Calculated properties

crystal; case; functional; remark; Δφ_Bn on switching P from pointing toward the electrode to pointing away from it [eV]
short-circuited W(110)/HfO₂(001)/W(110) capacitor with a polar Pca2_1 film; 8 cation planes thick, bcc W strained to fit the film, abrupt single-domain model, polarization counted from cubic fluorite; PBEsol on r2SCAN+rVV10 geometries; "the same calculation in r2SCAN+rVV10 missed its lab check; includes any change in the interface's bonding"; -0.45